Task: estimate the HSE06 on r2SCAN+rVV10 geometries result for an isolated slab with 6 metal-atom layers built from bulk P42/nmc Hf0.5Zr0.5O2 in the (110) orientation (indexed on a 3.6 × 3.6 × 5.2 Å cell, Hf and Zr in alternate planes, with 2 HCl taken up on each face per 26 Å² cell) (remark: not checked against measurements; it may have no barrier to the lower form; sensitive to the arrangement of H; only metastable; the k-mesh can miss a band edge).
Answer: electron affinity from the bulk CBM, averaged over both surfaces 3.69 eV

Task: estimate the HSE06 on r2SCAN+rVV10 geometries result for a free-standing (001) film of 4 cation layers cut from monoclinic (P21/c) HfO2 (with 2 H2O taken up on each face per 26 Å² cell) (remark: not checked against measurements; sensitive to the arrangement of H; the k-mesh can miss a band edge).
Answer: electron affinity from the bulk CBM, averaged over both surfaces 1.33 eV

Q: What does one-shot HSE06 on r2SCAN+rVV10 orbitals and geometries give for a free-standing (110) slab of polar orthorhombic (Pca21) ZrO2 with 8 cation layers (polar axis c, with 1 × (3 O replaced by 2 N) on each face per 37 Å² cell) (remark: not checked against measurements; the k-mesh can miss a band edge)?
A: The electron affinity from the bulk CBM, averaged over both surfaces is 1.09 eV.